Calculated properties

clean diamond(001)-(2×1) surface, neutral Sn atom on C's site, periodic surface cell, 1.01 nm² | r2SCAN+rVV10 (remark: this method missed its lab check; includes a rearrangement of the surface; its electronic state is in doubt; other bonds change too) | segregation energy from the ninth atomic layer to the second atomic layer (negative if favourable): -9.95 eV
baddeleyite-type HfO₂, defect pair of a scandium-on-hafnium substitution and an interstitial copper atom, spin state with total moment 0 μB for defect charge 0 and 1 μB for defect charge -1, metastable form of the defect at charge 0 | hybrid DFT (HSE06) (remark: one charge is never the lowest (negative U)) | mass-weighted displacement ΔQ between the charge states (0/-1): 3.01 amu^½ Å | largest displacement of an atom between the charge states (0/-1): 0.18 Å